KMn2O(HPO4)(PO4) in P2_1/m
functional: HSE06
calculated band gap: 2.36 eV